Simulation summary

[r2SCAN] quartz (SiO2) (space group P3221), (Hf_Si + V_O) complex, charge +2, atom: O with 3 Si at 1.77 to 1.84 Å, 1.8 Å from the defect: net Bader charge on O in the ground state = -1.65 e, O Bader charge variation ΔQ with respect to the perfect lattice = -0.03 e
[r2SCAN on r2SCAN+rVV10 geometries] hydroxylated anatase TiO2(001) at a terminal OH coverage of 4.7 nm⁻², O atom (in CH3O3S; bonded to S) of the adsorbed product of the step OH* + MeSO3H → O3SMe* + H2O, coverage 0.78 per nm² (remark: the real surface's full reconstruction is left out; the product may have lower forms): O Bader charge (ground state) = -1.30 e, final-state Bader charge of O, including the core-hole charge = -0.72 e, change in adsorbate Bader electron population from the ground state to the core-hole state (overestimates electron transfer) = 0.18
[r2SCAN on r2SCAN+rVV10 geometries] clean (110) surface of In0.5Ga0.5As, O atom (bonded to O, and to Ga of the surface) of intact adsorbed O3, coverage 0.69 per nm² (remark: the alloy is an ordered stand-in; at best metastable, as a reacted form is lower; less sure, as electrons probably drifted into a level that the hole pulls down): final-state Bader charge of O, including the core-hole charge = -0.33 e, change in adsorbate Bader electron population from the ground state to the core-hole state (overestimates electron transfer) = 0.51
[r2SCAN] HfZrO4 (space group Pc), (Sr_Hf + Ti_Hf) complex, polar orthorhombic phase, Hf and Zr in alternate (001) planes, charge -2: Bader effective charge of an individual O atom at a distance of 1.0 Å from the defect center = -1.19 e, Bader effective charge of an individual O atom at a distance of 2.3 Å from the defect center = -1.30 e, mean QTAIM charge q(O) of 2 atoms 2.5 Å from the centre of the defect = -1.31 e, Bader effective charge of an individual O atom at a distance of 2.6 Å from the defect center = -1.31 e, Bader effective charge of an individual O atom at a distance of 2.8 Å from the defect center = -1.31 e, mean QTAIM charge q(O) of 2 atoms 3.1 Å from the centre of the defect = -1.34 e
[r2SCAN on r2SCAN+rVV10 geometries] hydroxylated monoclinic HfO2(001), with 7.6 bridging OH per nm², O atom (bonded to H and O; accepting an H bond from O, donating an H bond to O) of intact adsorbed H2O2, coverage 0.95 per nm² (remark: less sure, as electrons probably drifted into a level that the hole pulls down): final-state Bader charge of O, including the core-hole charge = -0.37 e, change in adsorbate Bader electron population from the ground state to the core-hole state (overestimates electron transfer) = 0.42
[r2SCAN] monoclinic ZrO2 (space group P21/c), (Y_Zr + V_O) complex, charge -1, on the O site with 3 Zr at 2.05 to 2.16 Å, atom: O with 2 Zr at 2.00 to 2.11 Å and 1 Y at 2.16 Å, 2.2 Å from the defect (remark: the vacancy's electrons may be shared out unevenly): net Bader charge on O in the ground state = -1.33 e, O Bader charge variation ΔQ with respect to the perfect lattice = -0.03 e
[r2SCAN on r2SCAN+rVV10 geometries] amorphous Ta2O5 with 4.7 OH groups/nm², surface O atom (bonded to H and Ta, and to Al of the adsorbate; 0.8 Å below the adsorbate-free surface's top heavy atom; one of 2 alike) beside the adsorbed product of the step O-H* + AlMe2Cl → O-AlMeCl* + CH4, coverage 0.79 per nm² (remark: one small patch, and a learned potential made the glass; the surface is metastable, as it has a lower form; the product may have lower forms): O Bader charge (ground state) = -1.38 e, final-state Bader charge of O, including the core-hole charge = -0.83 e, range of initial-state O 1s core-level shifts among like atoms (max − min) = 0.16 eV
[r2SCAN] hexagonal La2O3 (space group P-3m1), (N_O + Si_La) complex, charge -2, on the O site with 6 La at 2.73 Å, atom: O with 1 Si at 1.76 Å and 3 La at 2.51 to 2.71 Å, 1.8 Å from the defect: net Bader charge on O in the ground state = -1.54 e, O Bader charge variation ΔQ with respect to the perfect lattice = -0.18 e